First-principles data

α-cristobalite SiO2(101) with 4.9 F per nm², ligand transfer F* + SiF2Cl2 → Cl* + SiF3Cl, which hands Cl to a top Si atom (originally bonded to 3 O and 1 F), 1.63 nm² cell by ωB97M-V//r2SCAN+rVV10 (remark: r2SCAN+rVV10 missed its lab check on barriers) => activation barrier (from the adsorbed state) 2.00 eV, transition-state energy (relative to the separated reactants) 1.64 eV, reverse barrier (from the adsorbed products) 1.87 eV, overall barrier (largest rise from any state to a later one, desorption included) 2.00 eV
adsorbate-free Ge(001)-(2×1), reaction SbH3(g) → SbH2* + H* (dissociative adsorption) at the two atoms of one dimer (bare Ge and bare Ge), 2.56 nm² cell by HSE06-D3(BJ)//r2SCAN+rVV10 (remark: r2SCAN+rVV10 missed its lab check on barriers; a barrierless path may exist) => activation barrier (from the adsorbed state) 0.69 eV, transition-state energy (relative to the separated reactants) -0.33 eV, reverse barrier 1.77 eV